Computed values

Q: What does r2SCAN meta-GGA give for Sc3Mg3In2 (Pm)?
A: The incompressibility is 59 GPa.

Task: estimate the r2SCAN+rVV10 result for Cs2Zr(BO3)2 (R-3m).
Answer: incompressibility 60 GPa

Task: estimate the r2SCAN meta-GGA result for sodium monophosphide (NaP) (P212121).
Answer: incompressibility 30 GPa

Q: What does r2SCAN meta-GGA give for Cs2Pb(NO3)2Cl2 (I41/amd)?
A: The incompressibility is 24 GPa.

Task: estimate the r2SCAN meta-GGA result for Sc4RuAl3 (P4/mmm).
Answer: incompressibility 95 GPa

Task: estimate the r2SCAN meta-GGA result for K2SiO2(NH2)2 (P21/c).
Answer: incompressibility 31 GPa

Task: estimate the r2SCAN meta-GGA result for Fe3Co2 (R-3m).
Answer: incompressibility 193 GPa

Task: estimate the r2SCAN+U result for Mn2SnF8 (C2/m).
Answer: incompressibility 61 GPa